Computed values

A (011) slab of B1 Pt3 in Imm2 (Pt termination above Pt and B) was studied in r2SCAN, where its work function φ equals 5.34 eV.

Within r2SCAN, a (101̄) slab of C5 Hf6 in C2/m (C5 Hf6 termination above C5 Hf6) is found to have a work function φ of 3.48 eV.

A (101̄1) slab of omega-phase zirconium (Zr termination above Zr and Zr) was studied in r2SCAN, where its work function φ equals 3.78 eV. In the lab, Zr (P63/mmc) shows a work function of 4.1 eV (thermionic emission).

Within r2SCAN, a (001) slab of Ba2 N8 Si5 in Pmn2₁ (Si termination above BaN₂) is found to have a work function φ of 2.90 eV.

A (011) slab of Ge1 Pt1 U1 in Imm2 (Ge termination above U) was studied in r2SCAN, where its work function φ equals 3.20 eV.

Within r2SCAN, a (001) slab of Ga1 In1 La2 in P4/mmm (In termination above La) is found to have a work function φ of 3.95 eV.

Within r2SCAN, a (111) slab of In1 Nb1 Ru2 in Fm3̄m (a half-occupied layer of Ru termination above In) is found to have a work function φ of 4.48 eV.

Within r2SCAN, a (010) slab of P7 Pd9 Zr5 in Amm2 (a half-occupied layer of Zr termination above Pd) is found to have a work function φ of 3.15 eV.

A (111) slab of CsCl-type ScMg (a half-occupied layer of Sc termination above Mg) was studied in r2SCAN, where its work function φ equals 3.30 eV.

Within r2SCAN, a (110) slab of Hf1 N8 Ti7 in Fm3̄m (Ti₄N₄ termination above HfTi₃N₄) is found to have a work function φ of 3.04 eV.

The (001) surface of Li4Ce3Ge4 in Immm (ending in 2 Li over Ge) was studied in r2SCAN, where its work function φ equals 3.09 eV.

The (10-10) surface of Pd25Ge9 in P-3 (ending in Pd over Pd and Pd) was studied in r2SCAN, where its work function φ equals 4.65 eV.